Relaxed structures from a DFT study of an As vacancy near the interface of HfO2 on In-terminated InAs(001)

They can include metastable forms and reference structures, such as a clean host or a free molecule. Learned potentials proposed many of the starting structures, and made any amorphous part.

A periodic cell (As39H2Hf42In48O95, charge -4, net moment 1 μB), relaxed in r2SCAN:
226
Lattice="12.2171 0 0 0 12.2171 0 -0.5656 0.4822 28.2393" pbc="T T T"
O 0.985 0.714 0.05
In 5.902 3.235 0.248
In 0.013 2.699 0.361
In 8.621 6.884 0.412
In 9.307 11.923 0.439
In 2.79 6.546 0.76
In 2.883 0.024 0.852
As 10.677 7.954 1.606
As 7.386 4.892 1.704
As 10.407 1.622 1.837
As 1.266 4.656 1.754
As 7.37 10.809 1.771
As 4.554 8.04 1.879
As 4.579 1.651 1.962
As 1.279 10.621 2.072
In 2.927 3.237 3.315
In 8.889 3.305 3.292
In 11.936 6.25 3.26
In 9.017 9.28 3.264
In 11.996 0.113 3.414
In 5.944 6.337 3.402
In 6.001 0.094 3.487
In 2.904 9.24 3.574
As 1.365 1.698 4.807
As 10.463 4.742 4.842
As 7.484 1.726 4.904
As 4.391 4.785 4.862
As 1.29 7.658 4.905
As 7.514 7.825 4.893
As 10.427 10.825 4.885
As 4.439 10.833 4.997
In 2.836 0.174 6.427
In 5.902 3.235 6.422
In 12.065 3.223 6.369
In 11.979 9.283 6.42
In 8.966 0.156 6.467
In 2.87 6.22 6.503
In 9.021 6.3 6.465
In 5.928 9.26 6.522
As 4.371 1.695 7.937
As 10.526 1.711 7.903
As 7.412 4.792 7.925
As 1.363 10.79 7.876
As 1.28 4.741 7.971
As 10.625 7.685 8.029
As 4.279 7.857 8.019
As 7.479 10.81 8.001
In 9.034 3.311 9.416
In 12.016 12.282 9.37
In 2.854 3.255 9.471
In 5.823 6.292 9.468
In 9.061 9.231 9.493
In 5.835 12.305 9.475
In 2.344 8.996 9.743
In 0.322 6.574 9.795
As 7.459 1.715 10.795
As 1.269 1.655 10.906
As 10.539 4.918 10.888
As 4.276 10.679 10.871
As 4.212 4.912 11.05
As 7.409 7.764 11.032
As 10.737 10.624 10.997
In 8.997 12.223 12.122
In 5.976 3.369 12.268
In 11.887 3.212 12.357
In 2.195 6.542 12.376
In 2.857 12.326 12.352
In 5.836 9.303 12.548
In 8.985 6.272 12.582
In 0.521 9.143 12.566
As 4.509 1.7 13.627
As 10.206 1.664 13.721
As 7.669 10.786 13.835
As 1.168 4.561 14.059
As 7.337 4.709 14.116
As 10.656 7.694 14.114
As 4.132 7.909 14.091
As 1.574 11.117 14.298
In 6.011 12.369 15.058
In 3.043 3.147 15.184
In 11.859 0.439 15.267
In 5.522 6.127 15.397
In 8.503 2.719 15.461
In 11.428 5.544 15.472
In 9.369 9.498 15.533
In 3.277 9.736 15.881
O 11.039 10.831 16.049
O 3.907 4.871 16.068
O 10.008 4.131 16.171
O 5.238 10.825 16.227
O 6.676 1.683 16.448
O 2.773 1.734 16.651
O -0.149 2.025 16.803
H 8.341 9.376 16.935
O 9.412 1.683 17.196
O 1.561 9.266 17.313
O 5.594 6.349 17.644
O 10.932 8.355 17.641
O 11.762 5.361 17.705
O 8.428 6.535 17.66
Hf -0.283 10.117 17.697
Hf 10.693 3.217 17.822
O 4.122 9.091 17.807
Hf 1.457 1.711 18.014
Hf 3.868 5.293 18.039
Hf 5.687 10.376 18.157
Hf 5.829 1.815 18.253
O 4.703 3.374 18.326
O 0.789 11.96 18.303
Hf 10.238 6.722 18.494
O 7.528 11.406 18.55
O 4.892 12.29 18.496
O 2.268 3.918 18.551
O 10.126 10.92 18.644
O 2.29 6.547 18.693
Hf 9.074 0.502 18.797
Hf 7.056 6.808 18.97
Hf 2.56 8.696 19.043
O 6.908 8.885 18.988
O 0.095 3.099 19.226
O 9.733 4.589 19.178
O 7.534 2.036 19.268
Hf 0.753 5.163 19.419
O 2.581 1.298 19.688
O 10.012 2.119 19.661
O 0.449 9.639 19.673
Hf 8.645 9.96 19.705
O 2.893 10.591 19.771
O 9.022 7.787 19.867
O 4.342 5.128 20.044
O 11.753 6.86 19.985
O 7.214 5.082 20.074
Hf 3.464 3.239 20.223
O 4.337 7.919 20.175
O 5.334 10.464 20.243
Hf 8.451 3.509 20.321
O 5.028 1.9 20.433
Hf 1.21 11.522 20.372
Hf 4.227 12.129 20.455
O 11.713 12.535 20.591
O 8.976 11.853 20.776
O 2.12 4.917 20.984
Hf 11.518 2.397 21.107
O 1.829 7.876 21.108
Hf -0.066 8.43 21.247
O 10.213 9.548 21.244
O -0.307 4.55 21.407
Hf 3.44 6.523 21.387
O 6.868 7.314 21.473
Hf 5.602 8.911 21.482
O 7.662 9.767 21.687
O 1.21 2.531 21.834
O 2.635 12.187 21.828
O 5.807 12.355 21.885
O 6.951 3.3 22.028
O 9.705 3.251 21.999
O 8.863 5.862 22.043
Hf 8.866 7.966 22.002
Hf 10.564 11.524 22.082
O 0.391 10.464 22.171
O 3.714 2.942 22.276
Hf 6.883 5.32 22.315
O 4.976 5.627 22.487
Hf 5.489 1.972 22.579
O 10.848 7.456 22.645
O 11.162 1.187 22.715
Hf 10.544 5.11 22.816
O 4.216 8.073 22.77
Hf 1.398 4.488 22.879
Hf 7.159 11.415 23.119
Hf 2.308 1.469 23.219
O 5.581 10.123 23.224
O 2.714 5.904 23.303
O 9.034 12.262 23.443
O 0.07 5.649 23.849
Hf 9.829 1.957 23.998
O 8.593 8.08 23.966
O 10.836 10.625 24.047
O 4.085 1.065 24.068
O 6.694 1.071 24.062
O 11.075 3.53 24.145
O 0.993 0.428 24.329
O 1.86 3.181 24.311
O 6.811 5.38 24.326
Hf 4.529 6.163 24.403
Hf 0.719 10.594 24.356
Hf 4.261 9.272 24.547
O 9.808 5.769 24.666
O 0.381 8.589 24.689
O 2.741 10.6 24.695
Hf 10.582 7.839 24.795
O 8.357 3.052 24.852
O 7.744 10.549 24.944
O 5.75 7.835 25.059
O 3.182 7.667 25.244
O 4.113 4.559 25.39
O 10.647 0.961 25.532
Hf 9.598 11.22 25.64
Hf 11.541 4.816 25.744
Hf 7.467 8.604 25.717
Hf 6.991 1.838 25.92
Hf 8.236 4.889 25.887
O 9.696 9.148 26.034
O 5.04 10.443 26.049
Hf 3.901 12.264 25.986
Hf 1.347 7.364 26.091
O 1.347 5.335 26.207
Hf 0.362 0.994 26.293
Hf 2.533 3.677 26.276
O 11.513 6.837 26.251
O 0.236 11.112 26.316
O 2.427 1.47 26.401
O 8.217 0.515 26.617
O 0.233 3.118 26.589
O 8.076 6.779 26.596
O 5.277 1.259 26.672
O 6.883 3.647 26.943
O 9.959 4.386 26.926
H 2.904 6.713 27.396
O 10.09 11.204 27.647
O 1.032 8.455 27.72
O 6.935 8.922 27.653
O 3.48 11.504 27.835
O 3.392 4.039 27.963
In -0.418 10.002 28.177
In 5.178 10.118 28.224

A periodic cell (As39H2Hf42In48O95, charge -4, net moment 1 μB), relaxed in r2SCAN:
226
Lattice="12.2171 0 0 0 12.2171 0 -0.5656 0.4822 28.2393" pbc="T T T"
O 0.949 0.725 0.045
In 12.139 2.733 0.309
In 5.906 3.243 0.251
In 8.621 6.886 0.416
In 9.296 11.916 0.444
In 2.868 0.048 0.827
In 2.775 6.54 0.768
As 10.674 7.959 1.611
As 1.237 4.649 1.735
As 7.386 4.897 1.709
As 10.389 1.618 1.842
As 7.359 10.803 1.774
As 4.544 8.036 1.878
As 4.571 1.657 1.954
As 1.282 10.637 2.064
In 2.908 3.241 3.298
In 8.879 3.303 3.299
In 11.932 6.249 3.258
In 9.012 9.281 3.268
In 11.994 0.118 3.408
In 5.935 6.338 3.403
In 5.987 0.096 3.481
In 2.896 9.246 3.569
As 1.359 1.702 4.806
As 10.457 4.743 4.842
As 7.47 1.724 4.903
As 4.376 4.783 4.853
As 1.283 7.663 4.901
As 7.506 7.825 4.894
As 10.423 10.83 4.882
As 4.432 10.834 4.996
In 2.829 0.175 6.425
In 5.889 3.237 6.418
In 12.059 3.225 6.368
In 11.972 9.285 6.418
In 8.958 0.158 6.464
In 2.863 6.224 6.498
In 9.014 6.3 6.464
In 5.922 9.261 6.521
As 4.364 1.695 7.936
As 10.52 1.712 7.901
As 7.403 4.791 7.921
As 1.357 10.79 7.876
As 1.275 4.744 7.968
As 10.619 7.685 8.026
As 4.273 7.858 8.018
As 7.474 10.811 7.999
In 9.027 3.312 9.413
In 12.011 12.284 9.368
In 2.849 3.257 9.469
In 5.817 6.293 9.466
In 9.056 9.232 9.491
In 5.83 12.305 9.474
In 2.337 8.996 9.744
In 0.317 6.575 9.793
As 7.455 1.715 10.794
As 1.266 1.656 10.905
As 10.535 4.917 10.886
As 4.274 10.678 10.871
As 4.209 4.912 11.049
As 7.405 7.764 11.03
As 10.733 10.625 10.995
In 8.994 12.223 12.12
In 5.974 3.37 12.267
In 11.886 3.213 12.357
In 2.196 6.544 12.371
In 2.856 12.327 12.35
In 5.835 9.303 12.548
In 8.982 6.272 12.58
In 0.518 9.142 12.566
As 4.508 1.701 13.626
As 10.206 1.663 13.72
As 7.669 10.786 13.834
As 1.169 4.563 14.057
As 7.337 4.708 14.115
As 10.654 7.693 14.113
As 4.132 7.909 14.093
As 1.576 11.118 14.299
In 6.011 12.37 15.057
In 3.044 3.149 15.183
In 11.86 0.438 15.265
In 5.524 6.129 15.397
In 8.505 2.72 15.46
In 11.428 5.545 15.471
In 9.37 9.5 15.532
In 3.281 9.736 15.881
O 11.042 10.83 16.049
O 3.91 4.871 16.07
O 10.011 4.13 16.171
O 5.242 10.825 16.228
O 6.679 1.683 16.448
O 2.776 1.736 16.651
O -0.146 2.022 16.804
H 8.347 9.374 16.938
O 9.414 1.684 17.196
O 1.566 9.265 17.314
O 5.6 6.348 17.646
O 10.937 8.354 17.644
O 11.766 5.361 17.706
O 8.433 6.534 17.662
Hf -0.279 10.115 17.697
Hf 10.697 3.216 17.821
O 4.128 9.089 17.808
Hf 1.461 1.709 18.014
Hf 3.875 5.293 18.041
Hf 5.692 10.375 18.158
Hf 5.834 1.814 18.253
O 4.708 3.374 18.329
O 0.796 11.958 18.304
Hf 10.243 6.721 18.496
O 7.534 11.405 18.549
O 4.897 12.289 18.498
O 2.274 3.918 18.553
O 10.132 10.919 18.643
O 2.296 6.546 18.692
Hf 9.08 0.501 18.797
Hf 7.061 6.807 18.971
Hf 2.566 8.695 19.044
O 6.914 8.884 18.988
O 0.101 3.098 19.225
O 9.737 4.588 19.179
O 7.538 2.036 19.269
Hf 0.759 5.162 19.418
O 2.587 1.297 19.688
O 10.017 2.118 19.661
O 0.455 9.638 19.674
Hf 8.65 9.96 19.705
O 2.899 10.59 19.772
O 9.026 7.786 19.87
O 4.349 5.127 20.049
O 11.757 6.858 19.988
O 7.22 5.083 20.08
Hf 3.47 3.238 20.224
O 4.345 7.917 20.177
O 5.341 10.464 20.245
Hf 8.455 3.508 20.321
O 5.034 1.899 20.436
Hf 1.216 11.521 20.372
Hf 4.232 12.128 20.456
O 11.718 12.534 20.59
O 8.982 11.852 20.773
O 2.126 4.918 20.985
Hf 11.524 2.394 21.105
O 1.835 7.874 21.108
Hf -0.06 8.429 21.249
O 10.219 9.548 21.244
O -0.302 4.547 21.405
Hf 3.447 6.523 21.389
O 6.875 7.316 21.481
Hf 5.607 8.912 21.485
O 7.669 9.769 21.69
O 1.216 2.531 21.832
O 2.641 12.185 21.828
O 5.81 12.354 21.89
O 9.709 3.249 21.998
O 6.955 3.3 22.032
O 8.87 5.864 22.045
Hf 8.872 7.968 22.004
Hf 10.569 11.522 22.081
O 0.395 10.464 22.172
O 3.719 2.944 22.277
Hf 6.891 5.32 22.321
O 4.986 5.633 22.497
Hf 5.493 1.973 22.582
O 10.853 7.457 22.648
O 11.171 1.185 22.715
Hf 10.551 5.109 22.813
O 4.216 8.078 22.77
Hf 1.406 4.484 22.877
Hf 7.163 11.416 23.123
Hf 2.312 1.467 23.218
O 5.586 10.123 23.227
O 2.72 5.903 23.304
O 9.038 12.264 23.44
O 0.078 5.649 23.842
Hf 9.834 1.956 23.994
O 8.601 8.075 23.97
O 10.837 10.624 24.047
O 4.087 1.065 24.073
O 6.699 1.074 24.065
O 11.085 3.528 24.138
O 1.002 0.429 24.333
O 1.87 3.18 24.311
O 6.836 5.37 24.334
Hf 4.524 6.163 24.41
Hf 0.72 10.597 24.358
Hf 4.265 9.273 24.548
O 9.82 5.761 24.672
O 0.386 8.591 24.691
O 2.744 10.597 24.699
Hf 10.589 7.841 24.797
O 8.371 3.049 24.862
O 7.75 10.546 24.946
O 5.757 7.832 25.056
O 3.188 7.667 25.248
O 4.122 4.553 25.39
O 10.647 0.963 25.532
Hf 9.603 11.219 25.644
Hf 11.564 4.818 25.731
Hf 7.472 8.6 25.719
Hf 6.995 1.838 25.924
Hf 8.247 4.886 25.888
O 9.702 9.147 26.036
Hf 3.904 12.262 25.99
Hf 1.352 7.372 26.098
O 5.042 10.443 26.052
O 1.361 5.341 26.195
Hf 0.359 0.998 26.298
Hf 2.537 3.675 26.279
O 11.523 6.835 26.25
O 0.228 11.113 26.315
O 2.429 1.468 26.423
O 8.218 0.512 26.62
O 0.249 3.124 26.577
O 8.088 6.774 26.602
O 5.28 1.259 26.673
O 6.895 3.648 26.949
O 9.994 4.368 26.942
H 2.896 6.719 27.404
O 1.029 8.461 27.726
O 6.933 8.917 27.652
O 10.084 11.202 27.652
O 3.477 11.505 27.837
O 3.398 4.054 27.962
In -0.421 10.006 28.182
In 5.172 10.113 28.227

A periodic cell (As39H2Hf42In48O95, charge -3), relaxed in r2SCAN:
226
Lattice="12.2171 0 0 0 12.2171 0 -0.5656 0.4822 28.2393" pbc="T T T"
O 0.934 0.718 0.054
In 5.913 3.234 0.233
In 12.102 2.733 0.287
In 8.635 6.873 0.41
In 9.313 11.893 0.444
In 2.881 0.058 0.787
In 2.798 6.5 0.762
As 10.707 7.927 1.595
As 1.254 4.611 1.736
As 7.405 4.871 1.707
As 7.392 10.765 1.789
As 4.595 1.639 1.942
As 10.405 1.587 1.859
As 4.568 8.005 1.871
As 1.323 10.623 2.044
In 11.946 6.207 3.244
In 2.927 3.199 3.293
In 8.889 3.272 3.295
In 9.082 9.256 3.256
In 12.028 0.076 3.394
In 5.949 6.308 3.393
In 6.011 0.079 3.464
In 2.933 9.231 3.547
As 1.402 1.627 4.814
As 10.488 4.69 4.84
As 4.385 4.753 4.848
As 7.498 1.684 4.91
As 1.305 7.644 4.872
As 7.581 7.775 4.853
As 10.488 10.785 4.907
As 4.471 10.809 4.99
In 12.071 3.133 6.343
In 5.903 3.206 6.395
In 12.048 9.236 6.438
In 6.058 9.271 6.438
In 2.868 0.111 6.456
In 9.003 0.117 6.459
In 2.846 6.196 6.465
In 9.036 6.236 6.452
As 10.579 1.616 7.929
As 4.377 1.687 7.932
As 1.289 4.657 7.921
As 7.438 4.727 7.909
As 4.476 7.748 7.852
As 10.594 7.685 8.016
As 1.431 10.703 7.964
As 7.534 10.788 8.021
In 8.995 3.184 9.381
In 5.911 12.36 9.439
In 2.892 3.259 9.499
In 5.855 6.194 9.488
In -0.145 12.22 9.459
In 2.966 9.114 9.57
In 9.074 9.209 9.574
In -0.047 6.21 9.667
As 1.265 1.684 10.927
As 7.442 1.71 10.868
As 10.359 4.753 10.971
As 7.373 7.762 11.047
As 4.448 10.822 10.967
As 4.121 4.998 11.059
As 10.776 10.574 11.094
In 1.795 7.389 11.473
In 9.018 12.22 12.17
In 5.87 3.407 12.265
In 2.818 12.343 12.377
In 11.932 3.248 12.453
In 8.889 6.263 12.622
In 5.861 9.29 12.662
In 0.202 9.122 13.034
As 4.431 1.741 13.663
As 10.198 1.693 13.747
As 1.222 4.864 13.871
As 7.662 10.836 13.898
As 4.027 7.926 14.021
As 7.258 4.704 14.133
As 10.458 7.649 14.291
As 1.535 11.132 14.339
In 2.892 3.27 15.113
In 5.956 12.418 15.078
In 11.812 0.454 15.314
In 5.433 6.179 15.368
In 8.479 2.737 15.484
In 11.484 5.473 15.474
In 9.281 9.554 15.651
In 3.302 9.704 15.881
O 3.858 4.903 16.074
O 11.012 10.824 16.058
O 9.994 4.133 16.18
O 5.224 10.849 16.239
O 6.672 1.711 16.459
O 2.673 1.828 16.572
O -0.185 2.028 16.823
H 8.268 9.423 17.058
O 9.389 1.692 17.218
O 1.566 9.268 17.313
O 5.584 6.355 17.631
O 11.759 5.36 17.71
O 8.42 6.551 17.661
O 10.916 8.38 17.658
Hf -0.272 10.126 17.708
Hf 10.671 3.228 17.844
O 4.135 9.09 17.816
Hf 1.448 1.75 18.011
Hf 3.864 5.294 18.045
Hf 5.69 10.388 18.169
Hf 5.835 1.835 18.274
O 4.687 3.375 18.33
O 0.789 11.974 18.292
Hf 10.232 6.73 18.49
O 4.897 12.308 18.498
O 2.259 3.922 18.569
O 7.526 11.417 18.577
O 2.288 6.55 18.698
O 10.128 10.938 18.655
Hf 9.074 0.511 18.826
Hf 7.041 6.808 18.967
Hf 2.569 8.698 19.048
O 6.892 8.884 19.028
O 0.086 3.107 19.23
O 9.725 4.606 19.191
O 7.534 2.053 19.295
Hf 0.751 5.175 19.431
O 2.585 1.297 19.671
O 10.008 2.134 19.681
O 0.453 9.65 19.674
Hf 8.65 9.96 19.711
O 2.897 10.598 19.768
O 9.02 7.787 19.873
O 11.752 6.869 19.983
O 4.343 5.129 20.058
O 7.207 5.092 20.086
Hf 3.458 3.246 20.239
O 4.345 7.916 20.178
O 5.332 10.477 20.248
Hf 8.451 3.524 20.345
O 5.027 1.912 20.444
Hf 1.218 11.54 20.357
Hf 4.23 12.141 20.457
O 11.711 12.541 20.587
O 8.975 11.853 20.801
O 2.122 4.932 20.998
Hf 11.527 2.396 21.115
O 1.836 7.881 21.108
Hf -0.06 8.437 21.248
O 10.222 9.548 21.247
O -0.301 4.552 21.413
Hf 3.449 6.53 21.399
O 6.876 7.316 21.504
Hf 5.613 8.916 21.478
O 7.674 9.766 21.691
O 1.229 2.54 21.826
O 2.64 12.197 21.825
O 5.818 12.365 21.888
O 9.716 3.245 22.019
O 6.959 3.308 22.043
O 8.875 5.853 22.045
Hf 8.875 7.962 22.004
Hf 10.58 11.522 22.089
O 0.401 10.473 22.172
O 3.722 2.95 22.292
Hf 6.891 5.329 22.335
O 4.985 5.635 22.513
Hf 5.498 1.979 22.59
O 10.858 7.453 22.649
O 11.194 1.18 22.726
Hf 10.556 5.109 22.821
O 4.22 8.088 22.768
Hf 1.41 4.488 22.889
Hf 7.178 11.418 23.105
Hf 2.317 1.471 23.219
O 5.598 10.13 23.222
O 2.721 5.908 23.32
O 9.053 12.265 23.46
O 0.083 5.658 23.852
Hf 9.854 1.956 24
O 8.611 8.063 23.975
O 4.089 1.066 24.083
O 6.705 1.074 24.068
O 11.11 3.527 24.145
O 10.853 10.623 24.053
O 1.021 0.43 24.348
O 1.876 3.178 24.323
O 6.849 5.36 24.349
Hf 4.522 6.161 24.424
Hf 0.738 10.596 24.354
Hf 4.281 9.274 24.542
O 9.828 5.75 24.686
O 0.398 8.592 24.696
O 2.76 10.598 24.701
Hf 10.601 7.836 24.798
O 8.391 3.039 24.879
O 7.761 10.539 24.936
O 5.767 7.829 25.053
O 3.2 7.673 25.256
O 4.13 4.55 25.409
O 10.657 0.96 25.545
Hf 9.609 11.213 25.638
Hf 11.58 4.817 25.736
Hf 7.484 8.597 25.711
Hf 7.009 1.826 25.927
Hf 8.255 4.88 25.89
O 9.712 9.142 26.036
O 5.063 10.443 26.05
Hf 3.92 12.257 25.988
Hf 1.363 7.371 26.098
O 1.374 5.34 26.201
Hf 0.364 0.99 26.305
Hf 2.542 3.668 26.291
O 11.533 6.834 26.256
O 0.254 11.105 26.321
O 2.441 1.454 26.464
O 8.224 0.496 26.632
O 0.268 3.122 26.585
O 8.097 6.766 26.605
O 5.289 1.261 26.679
O 6.906 3.639 26.954
O 10.019 4.354 26.965
H 2.922 6.709 27.399
O 1.047 8.442 27.739
O 6.946 8.906 27.655
O 10.103 11.186 27.653
O 3.508 11.487 27.842
O 3.398 4.055 27.98
In -0.396 9.998 28.166
In 5.193 10.103 28.219

A periodic cell (As39H2Hf42In48O95, charge -3), relaxed in r2SCAN:
226
Lattice="12.2171 0 0 0 12.2171 0 -0.5656 0.4822 28.2393" pbc="T T T"
O 0.922 0.729 0.043
In 5.907 3.253 0.246
In 12.091 2.748 0.281
In 8.626 6.886 0.413
In 9.294 11.908 0.448
In 2.865 0.071 0.794
In 2.773 6.536 0.773
As 10.67 7.961 1.619
As 1.221 4.646 1.725
As 7.393 4.897 1.713
As 7.357 10.793 1.78
As 10.384 1.614 1.851
As 4.57 1.664 1.946
As 4.549 8.03 1.885
As 1.299 10.651 2.056
In 2.901 3.247 3.281
In 8.876 3.299 3.304
In 11.928 6.244 3.255
In 9.011 9.28 3.276
In 12.002 0.114 3.401
In 5.944 6.337 3.409
In 5.983 0.099 3.473
In 2.905 9.255 3.564
As 1.362 1.704 4.8
As 10.452 4.741 4.849
As 4.376 4.78 4.846
As 7.467 1.718 4.909
As 1.285 7.668 4.889
As 7.516 7.82 4.914
As 10.428 10.831 4.883
As 4.443 10.836 5.003
In 2.843 0.191 6.416
In 5.887 3.238 6.412
In 12.045 3.208 6.36
In 11.981 9.284 6.404
In 8.962 0.153 6.463
In 2.865 6.228 6.475
In 9.022 6.291 6.489
In 5.936 9.271 6.533
As 4.374 1.701 7.947
As 10.514 1.701 7.915
As 1.286 4.728 7.937
As 7.385 4.792 7.933
As 1.355 10.808 7.853
As 10.649 7.686 8.04
As 4.267 7.859 8.005
As 7.502 10.804 8.023
In 9.006 3.3 9.412
In 12.023 12.278 9.371
In 2.839 3.259 9.465
In 5.798 6.302 9.472
In 9.082 9.217 9.517
In 5.845 12.31 9.478
In 2.338 9.025 9.697
In 0.336 6.519 9.771
As 7.447 1.72 10.825
As 1.261 1.661 10.904
As 10.519 4.908 10.875
As 4.275 10.685 10.86
As 7.399 7.765 11.033
As 10.785 10.599 11.026
As 4.147 4.952 11.058
In 9.005 12.204 12.14
In 11.864 3.207 12.344
In 5.937 3.398 12.28
In 2.854 12.329 12.333
In 2.11 6.554 12.416
In 5.824 9.306 12.545
In 8.974 6.267 12.57
In 0.512 9.136 12.661
As 4.495 1.699 13.625
As 10.197 1.664 13.724
As 7.658 10.778 13.841
As 1.143 4.556 14.05
As 7.331 4.716 14.117
As 10.64 7.694 14.113
As 4.112 7.906 14.078
As 1.578 11.12 14.289
In 6.002 12.371 15.062
In 3.039 3.154 15.182
In 11.847 0.441 15.275
In 5.508 6.127 15.393
In 8.496 2.721 15.468
In 11.421 5.552 15.483
In 9.37 9.503 15.544
In 3.276 9.724 15.888
O 11.047 10.823 16.04
O 3.897 4.875 16.061
O 10.006 4.131 16.165
O 5.223 10.825 16.222
O 6.678 1.689 16.439
O 2.751 1.731 16.629
O -0.152 2.02 16.796
H 8.326 9.357 16.926
O 9.412 1.685 17.19
O 1.568 9.264 17.306
O 5.598 6.346 17.626
O 10.933 8.348 17.628
O 11.763 5.361 17.699
O 8.431 6.533 17.657
Hf -0.28 10.109 17.699
Hf 10.693 3.218 17.821
O 4.13 9.079 17.802
Hf 1.455 1.707 18.013
Hf 3.87 5.292 18.041
Hf 5.69 10.374 18.157
Hf 5.835 1.816 18.254
O 4.703 3.37 18.316
O 0.791 11.955 18.294
O 2.272 3.917 18.547
Hf 10.238 6.721 18.5
O 7.532 11.404 18.54
O 4.898 12.291 18.491
O 10.128 10.911 18.633
O 2.293 6.545 18.686
Hf 9.08 0.499 18.794
Hf 7.056 6.806 18.965
Hf 2.568 8.691 19.045
O 6.913 8.884 18.983
O 0.099 3.096 19.217
O 9.737 4.59 19.174
O 7.541 2.036 19.265
Hf 0.758 5.161 19.418
O 2.589 1.297 19.679
O 10.017 2.12 19.654
O 0.455 9.633 19.669
Hf 8.646 9.959 19.706
O 2.899 10.591 19.761
O 9.022 7.786 19.867
O 4.35 5.126 20.041
O 11.757 6.858 19.984
O 7.22 5.084 20.075
Hf 3.468 3.235 20.221
O 4.345 7.916 20.173
O 5.34 10.463 20.239
Hf 8.455 3.508 20.32
O 5.036 1.9 20.428
Hf 1.215 11.516 20.371
Hf 4.232 12.129 20.452
O 11.718 12.532 20.582
O 8.985 11.851 20.763
O 2.127 4.918 20.98
Hf 11.525 2.39 21.102
O 1.837 7.873 21.103
Hf -0.06 8.427 21.25
O 10.219 9.545 21.239
O -0.301 4.544 21.399
Hf 3.45 6.522 21.389
O 6.874 7.316 21.48
Hf 5.607 8.912 21.485
O 7.668 9.77 21.689
O 1.219 2.529 21.824
O 2.64 12.182 21.822
O 5.807 12.355 21.889
O 9.71 3.245 21.995
O 6.957 3.3 22.028
O 8.872 5.862 22.042
Hf 8.872 7.966 22.004
Hf 10.568 11.52 22.079
O 0.395 10.462 22.168
O 3.72 2.939 22.273
Hf 6.894 5.32 22.321
O 4.988 5.63 22.497
Hf 5.495 1.973 22.582
O 10.854 7.456 22.647
O 11.177 1.18 22.712
Hf 10.553 5.107 22.809
O 4.215 8.076 22.767
Hf 1.409 4.48 22.874
Hf 7.16 11.416 23.128
Hf 2.312 1.464 23.214
O 5.585 10.121 23.227
O 2.722 5.899 23.302
O 9.036 12.264 23.43
O 0.08 5.647 23.835
Hf 9.834 1.955 23.987
O 8.601 8.072 23.971
O 10.836 10.623 24.045
O 4.084 1.064 24.075
O 6.697 1.074 24.068
O 11.089 3.525 24.133
O 1.008 0.429 24.337
O 1.873 3.175 24.31
O 6.844 5.365 24.335
Hf 4.522 6.159 24.41
Hf 0.719 10.597 24.36
Hf 4.264 9.269 24.547
O 9.823 5.756 24.674
O 0.387 8.592 24.693
O 2.743 10.593 24.701
Hf 10.59 7.84 24.797
O 8.376 3.044 24.868
O 7.751 10.545 24.948
O 5.758 7.828 25.054
O 3.188 7.663 25.249
O 4.126 4.547 25.39
O 10.642 0.962 25.529
Hf 9.605 11.217 25.647
Hf 11.574 4.818 25.722
Hf 7.472 8.598 25.717
Hf 6.997 1.835 25.929
Hf 8.25 4.884 25.885
O 9.704 9.145 26.038
Hf 3.905 12.259 25.989
Hf 1.352 7.376 26.102
O 5.043 10.44 26.051
O 1.368 5.344 26.188
O 11.526 6.833 26.249
Hf 0.352 1.002 26.296
Hf 2.539 3.674 26.28
O 0.223 11.113 26.316
O 2.428 1.461 26.446
O 8.217 0.507 26.628
O 0.256 3.127 26.572
O 8.092 6.771 26.602
O 5.28 1.258 26.673
O 10.01 4.358 26.949
O 6.899 3.648 26.954
H 2.897 6.724 27.41
O 1.024 8.461 27.736
O 6.931 8.912 27.653
O 10.083 11.196 27.658
O 3.483 11.499 27.839
O 3.399 4.063 27.963
In -0.416 10.012 28.184
In 5.172 10.11 28.224
